First-principles data

Q: What does mBEEF give for a slab cut parallel to the (100) plane of Al₂HfTa₂ (roughly 11 angstroms thick, using the ordered phase's crystallographic axes, outermost aluminum atoms replaced by indium)?
A: The work function φ is 4.36 eV.

Task: estimate the r2SCAN+rVV10 result for the (100) surface of CrRu₂ in C2/m, #12 (13.9 Å slab).
Answer: work function φ 4.51 eV

Task: estimate the r2SCAN result for the (11-20) surface of Pt₃Si₆Ti in P3m1, #156 (5.7 Å slab).
Answer: work function φ 4.64 eV

Task: estimate the WC result for the (100) surface of CuNb₂Si₂ in Immm, #71 (7.3 Å slab).
Answer: work function φ 4.05 eV

Task: estimate the HISS result for the (11-20) surface of GaLa₄Zn₃ in R-3m, #166 (10.4 Å slab).
Answer: work function φ 2.90 eV

Q: What does PBEsol give for the (010) surface of Mo₃Si₄Zr₂ in P2₁/c, #14 (6.7 Å slab)?
A: The work function φ is 3.78 eV.

Q: What does r2SCAN+SOC give for the (110) surface of CuGaGe in F-43m, #216 (10.2 Å slab)?
A: The work function φ is 4.60 eV.

Task: estimate the r2SCAN result for the (101) surface of BiZr in P4/nmm, #129 (13.4 Å slab).
Answer: work function φ 3.42 eV

Q: What does HSE06 give for the (010) surface of InTeS in Cmcm (13.8 Å film)?
A: The work function φ is 6.33 eV.

Task: estimate the HSE06 result for a slab cut parallel to the (100) plane of CuLaNiSi₂ (≈8-Å-thick layer, indices in the ordered crystal's lattice basis).
Answer: work function φ 3.90 eV

Task: estimate the rev-vdW-DF2 result for a sheet of Hf2ZrTaS8 in C2/m (1 layer).
Answer: work function φ 5.43 eV

Q: What does PBEsol give for the (11-20) surface of AuIn₂NiPd in P3m1, #156 (8.8 Å slab)?
A: The work function φ is 4.54 eV.

Q: What does r2SCAN give for the (010) surface of Al₄HfNi₂Y in Amm2, #38 (4.1 Å slab)?
A: The work function φ is 4.15 eV.

Q: What does r2SCAN give for a slab cut parallel to the (100) plane of HfNbPd (roughly 8 angstroms thick, using the ordered phase's crystallographic axes, outermost palladium atoms replaced by nickel)?
A: The work function φ is 3.55 eV.

Task: estimate the r2SCAN result for the (110) surface of ordered Sr₀.₅Ca₁.₅Zn in P4/mmm, #123 (10.5 Å slab).
Answer: work function φ 2.85 eV

Q: What does PBEsol give for the (110) surface of BaPdSb₂Zn in P4/nmm, #129 (4.8 Å slab)?
A: The work function φ is 3.54 eV.

Q: What does HSE06 give for the (110) surface of CuIr₈ in I4/mmm, #139 (5.7 Å slab)?
A: The work function φ is 5.47 eV.

Q: What does r2SCAN+SOC give for the (11-20) surface of ordered Ba₀.₅Sr₀.₅F in R-3m, #166 (11.0 Å slab)?
A: The work function φ is 2.17 eV.

Task: estimate the PBEsol result for the (101) surface of PdRh₄Ti₅ in P4/mmm, #123 (11.5 Å slab).
Answer: work function φ 4.01 eV

Task: estimate the LDA result for the (110) surface of AlAu₂Ti in Fm-3m, #225 (11.3 Å slab).
Answer: work function φ 4.86 eV

Task: estimate the LDA result for the (100) surface of IrNiTaZn in I-4m2, #119 (7.8 Å slab).
Answer: work function φ 4.98 eV

Q: What does HSE06 give for the (110) surface of AgPd₅Sc₄ in P4/mmm, #123 (4.7 Å slab)?
A: The work function φ is 3.63 eV.

Task: estimate the HSEsol result for the (110) surface of Al₃Ti₂ in P4/m, #83 (4.4 Å slab).
Answer: work function φ 3.78 eV

Q: What does r2SCAN give for the (101) surface of InSe₄Y₈ in I4/m, #87 (7.5 Å slab)?
A: The work function φ is 2.95 eV.